r2SCAN+rVV10 run on Cr2 Se1 Te2 [R3̄m] finished: average partial charge on chromium by Bader partitioning = 1.06 e, average partial charge on tellurium by Bader partitioning = -0.50 e, average partial charge on selenium by Bader partitioning = -1.12 e